Simulation summary

r²SCAN gives an O atom (bonded to 3 In and 1 Ga; to 3 In without the defect; 3.94 Å from the defect) at an O vacancy (charge +2; the missing O was bonded to 1 In and 2 Ga; nearest metals In at 2.3 Å, Ga at 2.3 Å, Ga at 2.4 Å, In at 2.9 Å and In at 3.4 Å) in amorphous In-Ga-Zn oxide (In:Ga:Zn = 3:2:1) (remark: such values missed their lab check; a learned potential made the glass; includes a lasting rearrangement of the glass) a NQCC C_Q for ¹⁷O of -1.95 MHz and an electric field gradient asymmetry parameter of 0.34. PBEsol ΔSCF on r2SCAN+rVV10 geometries gives an N atom (bonded to 2 H and C, and to Rh of the surface) of intact adsorbed tBuNH2 on bare Rh(111) (coverage 1.01 per nm²) (remark: not checked against measurements) a core-level N 1s binding-energy shift (relative to N bonded to 2 H and C in gaseous tBuNH2, after adding the adsorbate-free surface's work function) of 0.23 eV. ωB97X-D3(BJ) predicts that the abstraction reaction Co(TMEDA)Cl2 + NH2 -> Co(CH3N(CH2)CH2CH2N(CH3)CH3)Cl2 + NH3 (gas phase) (tmeda: tetramethylethylenediamine) (remark: spin-contaminated) has a Co Hirshfeld charge (first product) of 0.19 e. HSE gives Zn_Y in cubic yttrium oxide (Ia-3, no. 206) (charge +1, spin 1, on the Y site with 6 O at a mean 2.28 Å, about C2 symmetry, nucleus: O with 1 Zn at 2.17 Å and 3 Y at 2.32 to 2.38 Å, 2.94 Å from the atom with the most spin, mean of 2 alike) (remark: a lower, rearranged state exists) a principal component of A(¹⁷O) with the smallest absolute value of 1.54 MHz, a ¹⁷O A-tensor eigenvalue of intermediate magnitude of -5.49 MHz, a ¹⁷O A-tensor eigenvalue of largest magnitude of -11.5 MHz and a core spin-polarisation contribution to A_iso(¹⁷O) of 5.59 MHz.